Relaxed structures from a DFT study of Se on Si's site at the Frank partial of interstitial type in Si (Fd-3m)

They can include metastable forms and reference structures, such as a clean host or a free molecule. Learned potentials proposed many of the starting structures, and made any amorphous part.

The defect in the dipole's cell (SeSi623, charge +1, net moment 1 μB), relaxed in r2SCAN:
624
Lattice="20.0514 -20.3168 -0.0005 20.2121 20.3168 -0.0013 0 0 15.3992" pbc="T T T"
Si 25.361 -12.385 0.017
Si 25.374 -10.04 0.05
Si 18.648 -9.756 0.018
Si 14.113 -9.168 0.008
Si 20.896 -9.007 0.035
Si 14.13 -6.775 0.043
Si 25.554 6.785 0.034
Si 18.794 9.021 0.033
Si 25.575 9.177 0
Si 21.042 9.77 0.013
Si 14.334 12.405 0.017
Si 27.659 -9.507 0.09
Si 27.654 -7.121 0.099
Si 20.918 -6.656 0.069
Si 29.917 -6.526 0.104
Si 23.197 -5.967 0.085
Si 16.364 -5.9 0.063
Si 29.921 -4.112 0.136
Si 23.24 -3.591 0.117
Si 16.376 -3.52 0.11
Si 25.529 -2.882 0.136
Si 11.796 -2.814 0.117
Si 18.654 -2.738 0.115
Si 21.027 2.75 0.112
Si 27.877 2.825 0.092
Si 23.305 3.531 0.099
Si 16.445 3.606 0.128
Si 23.32 5.911 0.056
Si 16.489 5.983 0.09
Si 9.775 6.566 0.124
Si 18.768 6.67 0.069
Si 12.038 7.148 0.109
Si 12.034 9.532 0.09
Si 14.318 10.06 0.051
Si 25.538 -0.462 0.213
Si 18.703 -0.366 0.177
Si 20.977 0.378 0.17
Si 14.16 2.896 0.158
Si 9.757 4.169 0.171
Si 27.815 0.305 0.311
Si 14.17 0.474 0.27
Si 11.911 -0.295 0.42
Si 8.305 -1.341 1.478
Si 6.017 -1.138 1.606
Si 5.96 1.124 1.664
Si 33.898 1.158 1.696
Si 31.669 1.458 1.727
Si 3.851 1.957 1.75
Si 22.097 18.349 1.742
Si 19.764 -19.145 1.766
Si 6.387 -4.772 1.844
Si 8.504 -3.638 1.842
Si 35.908 -1.962 1.776
Si 33.816 -1.098 1.762
Si 37.832 1.985 1.759
Si 22.135 16.007 1.84
Si 19.951 19.16 1.765
Si 24.122 -16.059 1.875
Si 17.569 -15.99 1.852
Si 19.764 -15.2 1.864
Si 13.092 -13.189 1.881
Si 26.443 -13.247 1.941
Si 19.758 -12.868 1.903
Si 15.275 -12.223 1.898
Si 21.993 -12.14 1.92
Si 15.275 -9.868 1.93
Si 10.806 -9.579 1.897
Si 17.503 -9.014 1.947
Si 10.853 -7.199 1.89
Si 33.333 -4.722 1.902
Si 35.634 -4.255 1.877
Si 31.205 3.718 1.861
Si 6.365 4.743 1.898
Si 33.332 4.807 1.857
Si 28.831 7.208 1.895
Si 22.19 9.03 1.941
Si 28.884 9.588 1.893
Si 24.419 9.886 1.922
Si 17.705 12.155 1.918
Si 24.43 12.243 1.887
Si 19.939 12.883 1.897
Si 26.613 13.219 1.869
Si 13.249 13.266 1.939
Si 19.941 15.214 1.859
Si 28.738 -10.431 2.019
Si 22.011 -9.804 1.957
Si 24.287 -9.175 1.977
Si 30.995 -7.474 2.018
Si 24.307 -6.811 2.006
Si 17.516 -6.653 1.984
Si 26.588 -6.189 2.028
Si 12.974 -6.034 1.971
Si 19.779 -5.879 1.998
Si 12.963 -3.597 2.032
Si 19.809 -3.515 2.034
Si 22.099 -2.785 2.046
Si 15.222 -2.737 2.042
Si 24.461 2.748 2.029
Si 19.875 3.531 2.034
Si 26.72 3.606 2.017
Si 19.909 5.894 1.996
Si 26.711 6.043 1.961
Si 13.103 6.212 2.037
Si 22.171 6.669 1.977
Si 15.383 6.831 2.011
Si 8.694 7.504 2.033
Si 15.406 9.194 1.978
Si 17.681 9.82 1.955
Si 10.951 10.458 2.015
Si 26.624 -3.78 2.057
Si 28.902 -3.124 2.107
Si 22.133 -0.409 2.092
Si 17.564 0.423 2.109
Si 24.408 0.352 2.128
Si 17.588 2.799 2.055
Si 10.789 3.159 2.13
Si 13.066 3.804 2.073
Si 15.299 -0.341 2.166
Si 28.833 -0.679 2.351
Si 10.874 0.721 2.419
Si 8.829 -0.07 3.34
Si 30.866 0.074 3.379
Si 5.042 -1.929 3.554
Si 32.542 -1.587 3.625
Si 7.157 1.596 3.584
Si 20.769 -18.341 3.699
Si 2.888 -1.159 3.659
Si 36.88 -1.143 3.705
Si 2.854 1.154 3.676
Si 36.889 1.17 3.704
Si 34.758 1.968 3.657
Si 18.96 18.349 3.704
Si 20.837 -15.999 3.786
Si 23.053 -15.26 3.803
Si 16.482 -15.216 3.784
Si 16.44 -12.897 3.82
Si 23.081 -12.946 3.842
Si 18.651 -12.093 3.833
Si 11.953 -10.233 3.824
Si 9.705 -6.545 3.805
Si 5.185 -4.22 3.761
Si 9.726 -4.154 3.789
Si 32.249 -3.875 3.824
Si 7.446 3.883 3.82
Si 29.958 4.173 3.809
Si 34.525 4.252 3.781
Si 29.982 6.562 3.812
Si 32.121 7.72 3.807
Si 25.576 9.177 3.849
Si 27.736 10.244 3.819
Si 21.05 12.111 3.826
Si 27.783 12.608 3.798
Si 23.263 12.918 3.808
Si 16.616 12.956 3.842
Si 23.229 15.239 3.77
Si 16.651 15.269 3.806
Si 18.868 16.009 3.782
Si 25.359 -12.388 3.866
Si 25.372 -10.044 3.9
Si 18.651 -9.753 3.869
Si 27.656 -9.513 3.94
Si 14.114 -9.165 3.858
Si 20.899 -9.005 3.885
Si 14.13 -6.773 3.892
Si 20.92 -6.655 3.919
Si 23.199 -5.966 3.935
Si 16.365 -5.899 3.912
Si 23.306 3.531 3.948
Si 23.321 5.911 3.905
Si 16.489 5.983 3.939
Si 18.767 6.671 3.917
Si 25.555 6.785 3.884
Si 18.794 9.022 3.882
Si 12.033 9.534 3.938
Si 21.042 9.771 3.862
Si 14.318 10.061 3.9
Si 14.334 12.406 3.866
Si 27.65 -7.13 3.95
Si 29.914 -6.547 3.96
Si 29.933 -4.148 3.997
Si 23.24 -3.59 3.968
Si 16.377 -3.518 3.959
Si 25.527 -2.88 3.991
Si 11.796 -2.814 3.967
Si 18.655 -2.737 3.963
Si 18.708 -0.365 4.022
Si 20.987 0.378 4.012
Si 21.029 2.751 3.96
Si 27.89 2.829 3.952
Si 14.159 2.896 4.006
Si 16.444 3.607 3.976
Si 9.757 4.168 4.021
Si 9.775 6.566 3.973
Si 12.037 7.15 3.957
Si 25.525 -0.46 4.089
Si 14.168 0.474 4.117
Si 27.789 0.313 4.226
Si 11.91 -0.296 4.268
Si 8.305 -1.342 5.328
Si 31.396 1.355 5.367
Si 6.018 -1.138 5.457
Si 33.747 -1.114 5.547
Si 5.958 1.124 5.515
Si 33.683 1.146 5.49
Si 19.783 -19.148 5.635
Si 35.856 -1.949 5.614
Si 3.849 1.956 5.603
Si 37.858 1.985 5.639
Si 22.104 18.346 5.599
Si 19.96 19.158 5.626
Si 24.121 -16.06 5.725
Si 17.571 -15.991 5.705
Si 19.764 -15.199 5.716
Si 13.081 -13.204 5.73
Si 15.265 -12.23 5.747
Si 10.805 -9.578 5.747
Si 10.853 -7.199 5.74
Si 6.388 -4.773 5.695
Si 35.628 -4.248 5.725
Si 8.505 -3.639 5.692
Si 31.191 3.653 5.704
Si 6.364 4.742 5.748
Si 33.309 4.787 5.709
Si 28.833 7.21 5.747
Si 28.884 9.588 5.745
Si 24.43 12.244 5.737
Si 19.94 12.882 5.748
Si 26.614 13.217 5.72
Si 19.942 15.212 5.711
Si 22.136 16.005 5.692
Si 26.442 -13.249 5.79
Si 19.759 -12.868 5.754
Si 21.992 -12.141 5.771
Si 15.271 -9.873 5.78
Si 22.009 -9.806 5.807
Si 24.284 -9.179 5.827
Si 17.5 -9.017 5.797
Si 17.514 -6.656 5.833
Si 12.973 -6.034 5.82
Si 19.776 -5.881 5.847
Si 33.332 -4.732 5.752
Si 19.908 5.895 5.845
Si 26.711 6.047 5.812
Si 22.169 6.671 5.825
Si 22.19 9.032 5.79
Si 15.406 9.194 5.827
Si 17.681 9.819 5.806
Si 24.418 9.887 5.771
Si 17.705 12.153 5.769
Si 13.249 13.26 5.791
Si 28.737 -10.436 5.868
Si 30.996 -7.487 5.871
Si 24.303 -6.815 5.857
Si 26.583 -6.197 5.878
Si 26.618 -3.789 5.906
Si 12.963 -3.596 5.881
Si 19.806 -3.517 5.884
Si 22.093 -2.786 5.895
Si 15.222 -2.737 5.89
Si 22.119 -0.41 5.945
Si 17.586 2.8 5.902
Si 24.459 2.75 5.879
Si 19.873 3.532 5.88
Si 26.719 3.611 5.867
Si 13.067 3.804 5.922
Si 13.104 6.212 5.885
Si 15.383 6.83 5.861
Si 8.693 7.501 5.883
Si 10.951 10.449 5.866
Si 28.898 -3.146 5.957
Si 15.296 -0.341 6.012
Si 17.559 0.423 5.951
Si 24.387 0.354 5.986
Si 10.79 3.159 5.979
Si 28.823 -0.707 6.238
Si 10.877 0.72 6.269
Si 8.832 -0.071 7.189
Si 30.854 0.073 7.226
Si 5.047 -1.93 7.407
Si 7.162 1.595 7.432
Si 34.645 1.935 7.442
Si 32.532 -1.587 7.454
Si 2.894 -1.16 7.514
Si 36.847 -1.144 7.54
Si 2.863 1.153 7.534
Si 36.805 1.169 7.527
Si 18.934 18.353 7.548
Si 20.78 -18.342 7.562
Si 20.837 -15.999 7.637
Si 16.467 -15.229 7.633
Si 5.186 -4.22 7.612
Si 9.727 -4.155 7.64
Si 29.96 4.159 7.649
Si 34.51 4.228 7.624
Si 27.784 12.606 7.65
Si 23.23 15.239 7.622
Si 18.863 16.011 7.631
Si 23.053 -15.26 7.653
Si 16.43 -12.907 7.668
Si 23.08 -12.947 7.693
Si 25.358 -12.39 7.717
Si 18.643 -12.099 7.682
Si 11.952 -10.235 7.673
Si 25.37 -10.047 7.749
Si 18.646 -9.759 7.718
Si 14.112 -9.167 7.707
Si 20.894 -9.01 7.734
Si 14.129 -6.775 7.742
Si 9.705 -6.546 7.656
Si 32.243 -3.875 7.67
Si 7.447 3.882 7.669
Si 29.986 6.551 7.66
Si 25.552 6.789 7.732
Si 32.118 7.717 7.656
Si 18.794 9.021 7.733
Si 25.575 9.179 7.699
Si 21.042 9.77 7.713
Si 27.738 10.241 7.672
Si 21.05 12.11 7.677
Si 14.335 12.401 7.716
Si 23.263 12.917 7.659
Si 16.614 12.958 7.691
Si 16.647 15.271 7.652
Si 27.654 -9.518 7.789
Si 27.647 -7.137 7.799
Si 20.915 -6.659 7.769
Si 29.911 -6.558 7.81
Si 23.193 -5.971 7.784
Si 16.362 -5.901 7.762
Si 29.929 -4.162 7.845
Si 23.232 -3.595 7.817
Si 16.374 -3.52 7.808
Si 25.518 -2.885 7.837
Si 11.797 -2.814 7.817
Si 18.65 -2.739 7.812
Si 21.021 2.751 7.807
Si 27.884 2.827 7.801
Si 23.298 3.535 7.794
Si 16.445 3.607 7.827
Si 23.318 5.914 7.753
Si 16.488 5.984 7.789
Si 9.775 6.565 7.823
Si 18.767 6.671 7.768
Si 12.038 7.146 7.807
Si 12.034 9.528 7.788
Si 14.318 10.058 7.751
Si 25.502 -0.463 7.939
Si 18.69 -0.366 7.867
Si 20.958 0.379 7.853
Si 14.16 2.897 7.856
Si 9.758 4.168 7.87
Si 14.171 0.474 7.967
Si 11.913 -0.295 8.118
Si 27.765 0.31 8.076
Si 8.311 -1.342 9.178
Si 31.364 1.333 9.247
Si 6.024 -1.138 9.308
Si 33.655 1.141 9.341
Si 33.728 -1.119 9.385
Si 5.97 1.124 9.366
Si 22.094 18.348 9.445
Si 19.744 -19.147 9.472
Si 6.389 -4.773 9.545
Si 8.506 -3.639 9.542
Si 35.841 -1.947 9.463
Si 3.864 1.957 9.453
Si 37.804 1.978 9.463
Si 22.134 16.006 9.541
Si 19.947 19.159 9.466
Si 24.123 -16.059 9.575
Si 17.561 -15.997 9.551
Si 19.757 -15.204 9.565
Si 13.077 -13.212 9.577
Si 26.443 -13.25 9.64
Si 19.752 -12.873 9.603
Si 15.26 -12.235 9.596
Si 21.987 -12.145 9.62
Si 15.268 -9.877 9.629
Si 10.805 -9.581 9.598
Si 17.496 -9.021 9.646
Si 10.853 -7.201 9.591
Si 33.33 -4.735 9.595
Si 35.625 -4.248 9.573
Si 31.182 3.639 9.554
Si 6.366 4.742 9.598
Si 33.3 4.778 9.554
Si 28.837 7.196 9.597
Si 22.19 9.031 9.641
Si 28.885 9.579 9.597
Si 24.418 9.886 9.622
Si 17.704 12.155 9.618
Si 24.43 12.243 9.588
Si 19.938 12.883 9.598
Si 26.614 13.217 9.57
Si 13.248 13.257 9.64
Si 19.939 15.214 9.559
Si 28.736 -10.438 9.718
Si 22.005 -9.81 9.656
Si 24.28 -9.184 9.676
Si 30.996 -7.495 9.719
Si 24.297 -6.822 9.706
Si 17.51 -6.659 9.683
Si 26.576 -6.206 9.726
Si 12.973 -6.035 9.671
Si 19.771 -5.885 9.697
Si 12.963 -3.597 9.732
Si 19.799 -3.522 9.733
Si 22.083 -2.79 9.742
Si 15.222 -2.737 9.741
Si 24.443 2.75 9.723
Si 19.873 3.531 9.732
Si 26.703 3.614 9.706
Si 19.908 5.894 9.696
Si 26.707 6.048 9.659
Si 13.104 6.212 9.737
Si 22.169 6.67 9.677
Si 15.383 6.831 9.712
Si 8.694 7.5 9.733
Si 15.405 9.196 9.679
Si 17.681 9.82 9.656
Si 10.951 10.444 9.716
Si 26.604 -3.801 9.752
Si 28.883 -3.163 9.794
Si 22.078 -0.414 9.78
Si 17.561 0.423 9.806
Si 24.325 0.355 9.807
Si 17.586 2.8 9.754
Si 10.791 3.159 9.83
Si 13.068 3.804 9.773
Si 15.297 -0.341 9.865
Si 28.781 -0.724 10.065
Si 10.88 0.721 10.119
Si 8.836 -0.072 11.041
Si 30.801 0.021 11.107
Si 5.045 -1.93 11.253
Si 32.513 -1.602 11.295
Si 7.167 1.595 11.286
Si 34.629 1.938 11.285
Si 20.773 -18.342 11.39
Si 2.891 -1.159 11.357
Si 36.847 -1.143 11.382
Si 2.858 1.154 11.371
Si 36.793 1.169 11.38
Si 18.935 18.354 11.396
Si 20.837 -16 11.483
Si 23.053 -15.261 11.502
Si 16.465 -15.231 11.481
Si 16.427 -12.909 11.517
Si 23.079 -12.948 11.541
Si 18.641 -12.102 11.532
Si 11.952 -10.24 11.524
Si 9.705 -6.546 11.506
Si 5.185 -4.22 11.46
Si 9.728 -4.155 11.49
Si 32.241 -3.888 11.518
Si 7.448 3.883 11.52
Si 29.956 4.133 11.501
Si 34.505 4.23 11.471
Si 29.988 6.536 11.516
Si 32.117 7.71 11.505
Si 25.575 9.178 11.55
Si 27.738 10.241 11.52
Si 21.05 12.111 11.525
Si 27.784 12.606 11.499
Si 23.263 12.918 11.509
Si 16.613 12.96 11.541
Si 23.229 15.239 11.47
Si 16.646 15.274 11.5
Si 18.862 16.012 11.48
Si 25.358 -12.391 11.566
Si 25.368 -10.049 11.599
Si 18.643 -9.761 11.568
Si 27.652 -9.521 11.639
Si 14.112 -9.17 11.557
Si 20.891 -9.013 11.584
Si 27.644 -7.141 11.648
Si 14.129 -6.776 11.592
Si 20.911 -6.663 11.618
Si 23.188 -5.976 11.633
Si 16.363 -5.901 11.612
Si 27.856 2.822 11.635
Si 23.299 3.533 11.647
Si 23.318 5.912 11.605
Si 16.489 5.983 11.64
Si 18.768 6.67 11.618
Si 25.552 6.787 11.583
Si 18.794 9.021 11.583
Si 12.034 9.531 11.641
Si 21.042 9.77 11.563
Si 14.318 10.063 11.603
Si 14.333 12.409 11.569
Si 29.909 -6.567 11.654
Si 29.926 -4.175 11.678
Si 23.222 -3.602 11.664
Si 16.375 -3.521 11.659
Si 25.503 -2.894 11.68
Si 11.797 -2.814 11.667
Si 18.652 -2.739 11.664
Si 25.415 -0.476 11.744
Si 18.698 -0.367 11.725
Si 20.969 0.378 11.715
Si 21.023 2.75 11.66
Si 14.16 2.896 11.707
Si 16.445 3.606 11.677
Si 9.759 4.169 11.721
Si 9.776 6.566 11.673
Si 12.039 7.148 11.659
Si 27.63 0.308 11.825
Si 14.171 0.474 11.819
Si 11.913 -0.295 11.97
Si 8.307 -1.342 13.028
Si 31.365 1.307 13.093
Si 6.02 -1.137 13.155
Si 33.746 -1.102 13.194
Si 5.962 1.124 13.213
Si 33.662 1.152 13.205
Si 19.767 -19.147 13.31
Si 35.855 -1.945 13.313
Si 3.853 1.957 13.297
Si 37.835 1.983 13.293
Si 22.098 18.347 13.291
Si 19.953 19.159 13.312
Si 24.122 -16.059 13.424
Si 17.568 -15.994 13.397
Si 19.762 -15.202 13.412
Si 13.072 -13.219 13.429
Si 15.259 -12.239 13.446
Si 10.806 -9.58 13.446
Si 10.853 -7.2 13.44
Si 6.388 -4.772 13.394
Si 35.625 -4.246 13.423
Si 8.505 -3.639 13.392
Si 31.167 3.624 13.427
Si 6.366 4.743 13.448
Si 33.298 4.766 13.406
Si 28.836 7.2 13.443
Si 28.885 9.582 13.445
Si 24.43 12.243 13.437
Si 19.939 12.883 13.447
Si 26.613 13.218 13.418
Si 19.94 15.214 13.408
Si 22.135 16.006 13.389
Si 26.443 -13.248 13.49
Si 19.756 -12.871 13.451
Si 21.99 -12.143 13.469
Si 15.267 -9.88 13.479
Si 22.006 -9.809 13.506
Si 24.281 -9.182 13.526
Si 17.496 -9.022 13.496
Si 17.512 -6.659 13.533
Si 12.974 -6.035 13.52
Si 19.774 -5.883 13.548
Si 33.328 -4.718 13.452
Si 19.908 5.894 13.546
Si 26.709 6.045 13.51
Si 22.17 6.669 13.527
Si 22.19 9.031 13.491
Si 15.406 9.194 13.528
Si 17.681 9.82 13.505
Si 24.418 9.886 13.472
Si 17.705 12.155 13.467
Si 13.246 13.268 13.496
Si 28.737 -10.433 13.569
Si 30.995 -7.483 13.572
Si 24.297 -6.82 13.555
Si 26.577 -6.205 13.573
Si 26.605 -3.796 13.598
Si 12.963 -3.597 13.582
Si 19.804 -3.519 13.585
Si 28.884 -3.151 13.608
Si 22.091 -2.788 13.596
Si 15.222 -2.737 13.592
Si 22.107 -0.411 13.648
Si 24.451 2.747 13.576
Si 17.587 2.799 13.605
Si 19.874 3.53 13.584
Si 26.71 3.609 13.56
Si 13.068 3.804 13.623
Si 13.104 6.212 13.587
Si 15.383 6.83 13.562
Si 8.694 7.503 13.583
Si 10.951 10.452 13.568
Si 28.594 -0.74 13.721
Si 15.298 -0.341 13.717
Si 17.563 0.423 13.66
Si 24.37 0.352 13.683
Si 10.79 3.159 13.68
Si 10.877 0.721 13.969
Si 8.831 -0.07 14.89
Si 5.043 -1.929 15.102
Si 7.159 1.596 15.133
Si 34.696 1.955 15.12
Si 20.772 -18.34 15.242
Si 32.72 -1.58 15.197
Si 2.889 -1.159 15.206
Si 36.858 -1.138 15.234
Se 30.963 0.124 15.173
Si 2.856 1.155 15.222
Si 36.845 1.175 15.211
Si 18.943 18.354 15.241
Si 20.838 -15.998 15.333
Si 16.478 -15.224 15.329
Si 5.185 -4.219 15.31
Si 9.727 -4.155 15.339
Si 34.519 4.241 15.319
Si 27.783 12.608 15.347
Si 23.229 15.239 15.32
Si 16.649 15.272 15.349
Si 18.865 16.011 15.329
Si 23.054 -15.259 15.351
Si 16.435 -12.903 15.366
Si 23.082 -12.944 15.391
Si 18.647 -12.097 15.38
Si 11.952 -10.237 15.372
Si 9.705 -6.546 15.355
Si 32.242 -3.847 15.379
Si 7.446 3.883 15.369
Si 29.943 4.153 15.356
Si 29.982 6.55 15.364
Si 32.12 7.714 15.357
Si 27.737 10.243 15.368
Si 21.05 12.11 15.375
Si 23.263 12.918 15.358
Si 16.615 12.958 15.389
